{"formula": "TaNbGe2Si2", "sg": "Cm", "xc": "DFT-PBE", "E_f [eV per atom]": -0.30}
{"formula": "K", "sg": "Im-3m", "xc": "DFT-PBEsol", "DOS near E_F (about ±0.2 eV) [states/eV per atom]": 0.734, "average Fermi velocity [10⁵ m/s]": 8.370, "arithmetic mean of the Voigt and Reuss shear moduli [GPa]": 1.32, "Hill-averaged Young's modulus [GPa]": 3.54, "C11 [GPa]": 4.21, "C12 [GPa]": 3.49, "observed": "shear modulus = 1.3 GPa (bcc), Young's modulus = 3.4 GPa, C11 = 3.7 GPa (300 K), C12 = 3.14 GPa (cubic, single crystal, 295 K)"}
{"formula": "C", "sg": "Fd-3m", "case": "[110] axis strained uniaxially by -1%", "xc": "DFT-r2SCAN", "ε_s": 5.8, "observed": "unstrained C (diamond, Fd-3m): static permittivity = 5.5 (298 K)"}
{"formula": "Y2Au2MgSn", "sg": "P3m1", "xc": "revPBE", "E_f [eV per atom]": -0.69}
{"formula": "Bi2ScAlO6", "sg": "R3", "xc": "RPBE", "remark": "doubtful", "harmonic average of the effective mass of holes over crystal directions [mₑ]": 1.814}
{"formula": "ordered Sn0.5Si0.5C", "sg": "P3m1", "xc": "DFT-PBEsol", "bulk modulus B_0 [GPa]": 169}
{"formula": "W3N8", "sg": "Cmmm", "xc": "DFT-PBE", "calculated VBM–CBM gap [eV]": 0.00}
{"formula": "Li2HgBi", "sg": "F-43m", "xc": "PET-OMat-S (machine-learned potential)", "remark": "without LO-TO splitting", "highest-frequency Γ mode without LO–TO splitting [cm^-1]": 217}
{"formula": "CdPbSSe", "sg": "R3m", "case": "+1.6% biaxial strain parallel to (0001)", "xc": "DFT-PBE", "total energy per atom referenced to zero strain [meV atom⁻¹]": 3.273, "mean biaxial stress (tension positive) [GPa]": 1.321}
{"formula": "Ba2SrO3", "sg": "P-3m1", "case": "external pressure of 1 GPa", "xc": "DFT-PBE", "cell parameter a [Å]": 3.853, "lattice constant c [Å]": 9.474, "calculated density [g/cm3]": 5.592, "mean nearest-neighbour distance [Å]": 2.710, "distance from oxygen to the closest atom in its first coordination shell [Å]": 2.655, "distance from O to its farthest first-shell neighbor [Å]": 2.767}
{"formula": "BAlSb2", "sg": "R3m", "xc": "MACE-MPA-0 (machine-learned potential)", "atomic volume [Å³/atom]": 23.9}
{"formula": "HgB2ZrO6", "sg": "R-3", "xc": "MACE-MPA-0 (machine-learned potential)", "bulk modulus B_0 [GPa]": 111}